[DFT-r2SCAN] MnNi₄Be₃ (P4/mmm, No. 123), (0 0 1) face: surface energy = 2.62 J/m²
[DFT-r2SCAN] Li₂SiAs₂ (Fdd2, No. 43), (1 0 0) face: surface energy = 0.61 J/m²
[DFT-r2SCAN] ZrRuSi₂ (Cmcm, No. 63), (1 1 2) face: surface energy = 1.71 J/m²
[DFT-r2SCAN] Sr₆GeN₂Se (Pmn2₁, No. 31), (1 0 2) face (remark: may be polar): surface energy = 0.73 J/m²